DFT results

r²SCAN run on V12Cu3Ga4AlN4 in P1 finished: modulus of rigidity = 138 GPa, tensile modulus = 343 GPa
r²SCAN run on NbCr4C3 in R-3m finished: modulus of rigidity = 59 GPa, tensile modulus = 154 GPa
r²SCAN run on tetragonal Al₄CuFe₃ in No. 139 finished: modulus of rigidity = 73 GPa, tensile modulus = 184 GPa
r²SCAN run on monoclinic Zn₃Ir₄RuMg₂Y₂ in No. 6 finished: modulus of rigidity = 58 GPa, tensile modulus = 154 GPa
r2SCAN+U run on trigonal OsTi₄La₇O₂₁ in No. 165 finished: modulus of rigidity = 75 GPa, tensile modulus = 192 GPa
r²SCAN run on orthorhombic CuPtMn in No. 25 finished: modulus of rigidity = 83 GPa, tensile modulus = 214 GPa
r²SCAN run on Fe3H in I4/mmm finished: modulus of rigidity = 59 GPa, tensile modulus = 159 GPa
r²SCAN run on monoclinic ReMgN₃ in No. 15 finished: modulus of rigidity = 15 GPa, tensile modulus = 38 GPa
r2SCAN+D4 run on ZrPtGe in Pnma finished: modulus of rigidity = 91 GPa, tensile modulus = 234 GPa
r²SCAN run on tetragonal In₂IrCo₃Ti₂ in No. 129 finished: modulus of rigidity = 89 GPa, tensile modulus = 227 GPa
r2SCAN+U run on NiAs2O6 in P-31m finished: modulus of rigidity = 96.3 GPa, tensile modulus = 244 GPa
r²SCAN run on hexagonal IrW₃C₂ in No. 187 finished: modulus of rigidity = 234 GPa, tensile modulus = 581 GPa
r²SCAN run on Sc3Fe3GaGe2 in P-62m finished: modulus of rigidity = 70 GPa, tensile modulus = 172 GPa
r2SCAN+rVV10 run on monoclinic vanadium(V) oxide in No. 11, without spin polarization finished: modulus of rigidity = 29.2 GPa, tensile modulus = 74.1 GPa
r²SCAN run on trigonal TiCuS₂ in No. 156 finished: modulus of rigidity = 38 GPa, tensile modulus = 100 GPa
r²SCAN run on hexagonal TaHf₂C₂N in No. 186 finished: modulus of rigidity = 193 GPa, tensile modulus = 473 GPa
r2SCAN+rVV10 run on BaTi(BO3)2 in R-3 finished: modulus of rigidity = 37 GPa, tensile modulus = 100 GPa
r²SCAN run on tetragonal Ni₅SiB₂ in No. 140 finished: modulus of rigidity = 54 GPa, tensile modulus = 150 GPa
r2SCAN+rVV10 run on hexagonal OsTh₂Te in No. 194 finished: modulus of rigidity = 42 GPa, tensile modulus = 108 GPa
r²SCAN run on tetragonal LiBSe₂O₈ in No. 81 finished: modulus of rigidity = 20 GPa, tensile modulus = 48 GPa
r²SCAN run on Mn7Pd9 in I4/mmm finished: modulus of rigidity = 67 GPa, tensile modulus = 174 GPa
r²SCAN run on cubic CoFe₃Nb₄Sb₄ in No. 215 finished: modulus of rigidity = 84 GPa, tensile modulus = 217 GPa
r2SCAN+rVV10 run on orthorhombic Au₂SrBaAs₂ in No. 51 finished: modulus of rigidity = 36 GPa, tensile modulus = 91 GPa
r²SCAN run on KGd4H3Br8 in Pm finished: modulus of rigidity = 12 GPa, tensile modulus = 29 GPa
r²SCAN run on Mn4Ni2Cu2N in I4/mmm finished: modulus of rigidity = 70 GPa, tensile modulus = 180 GPa
r²SCAN run on delafossite copper gallium oxide in No. 166 finished: modulus of rigidity = 66 GPa, tensile modulus = 177 GPa
r2SCAN+U run on CuMn(CO3)2 in P-1 finished: modulus of rigidity = 48 GPa, tensile modulus = 126 GPa
r²SCAN run on MgCuAs in P4/nmm finished: modulus of rigidity = 39 GPa, tensile modulus = 101 GPa
r²SCAN run on orthorhombic ZnTc₂Si₃ in No. 38 finished: modulus of rigidity = 168 GPa, tensile modulus = 402 GPa
r²SCAN run on rhombohedral AlMn₃Th₂ in No. 166 finished: modulus of rigidity = 46 GPa, tensile modulus = 111 GPa
r2SCAN+U run on CaCuO2 in Cmcm finished: modulus of rigidity = 52 GPa, tensile modulus = 135 GPa
r²SCAN run on hexagonal CoY in No. 194 finished: modulus of rigidity = 40 GPa, tensile modulus = 101 GPa